Calculated properties

Calculations on Ti$_2$Ru$_7$ [Fmmm] (under uniaxial strain of +0.5% in the [001] direction) with HSE06 yield a calculated bandgap energy of 0.0 eV.